Compound & Symmetry & System & Method & Remark & Result \\
\hline
marcasite-type NiSe2 & Pnnm & (100) surface, 9.7 Å film & MS-PBEl & doubtful: it includes the strain energy of another functional's geometry & surface energy per unit area 0.6 J/m2 \\
Ti2VSe6 & C2/m & sheet, 2 layers & HISS & doubtful: this k-mesh is coarse for a metal & E$_{vac}$ − E$_F$ 6.3 eV \\
Al$_2$MgPdPt$_2$Zr$_3$ (0 1 0) & Amm2 & 6.2 Å film & r²SCAN & - & surface energy per unit area 2.1 J/m2 \\
Au$_3$Cu$_9$Pd$_2$ & I4/mmm & - & r²SCAN & - & ρ 11.20 g/cc; average nearest-neighbor distance 2.585 Å; unit-cell parameter a 5.309 Å; lattice constant c 14.47 Å; Au–neighbour distance averaged over the 8 closest atoms 2.613 Å; Cu–neighbour distance averaged over the 8 closest atoms 2.600 Å \\
LaRuNiGa2 & P4/nmm & (100) surface, 8.7 Å film & r²SCAN & - & average nearest-neighbor distance 2.506 Å; slab thickness between the outermost nuclei 6.967 Å; smallest interatomic separation 2.307 Å \\
CaAg4Al6 & P-6m2 & Pd substituting for Ag (9-fold site), 1 in 12 & r²SCAN & - & unit-cell parameter a 7.415 Å; lattice constant c 4.197 Å; average of the 9 shortest interatomic distances from the doping site 2.589 Å; change in average atomic volume -0.763 % \\
BaGa$_2$In$_6$ & P4/mmm & - & HSE & doubtful & density of states within about 0.4 eV of the Fermi energy 0.393 states/eV per atom \\
BaCaPb (1 0 1) & P4/nmm & 13.3 Å film & HSE & - & ionization energy 3.8 eV \\
Cu$_2$HfS$_4$Tl$_2$ & C2/m & - & N12 & doubtful & m$_h$* (harmonic average over directions) 0.999 m0 \\
Ge$_2$Ni$_2$Zr & P4/nmm & Ga$_{\mathrm{Ge}}$ center (5-fold site), 1 in 16 & HSE & doubtful: it relaxed to a cell whose proportions differ from the given one's by over 8% & substitution energy E$_{sub}$ 0.4 eV \\
As$_2$CaCu$_2$ & Cmme & Co$_{\mathrm{Cu}}$ center (5-fold site), 1 in 12 & HSE & - & substitution energy E$_{sub}$ 0.5 eV \\
Mg2Cd3AgCu2 & C222 & - & HSE & doubtful: the cell and its end members may not have kept one structure & energy relative to the composition-weighted average of MgAg$_2$Cu and MgCd$_2$Cu in their I4/mmm forms -14.06 meV per atom \\
HgTe$_2$Zn & I$\bar{4}$2d & Sb$_{\mathrm{Te}}$ center, 1 in 16 & GGA-PBEsol & - & theoretical highest occupied to lowest unoccupied eigenvalue gap 0.000 eV \\
AsLa$_2$Te (1 1 0) & P4/mmm & 15.6 Å film & AM05 & doubtful: it includes the strain energy of another functional's geometry & surface energy per unit area 0.5 J/m2 \\
Cd4S3Se & Pmn21 & (010) surface, 14.4 Å film & HSE & - & theoretical energy band gap 2.1 eV \\
Ag$_3$In$_5$Sn & Cm & V$_{\mathrm{Ag}}^{×}$ center (next to 2 Ag, 6 In and 2 Sn), 27-atom cell, from the pure elements & GGA-PBEsol & - & formation energy E$_f$ 0.1 eV \\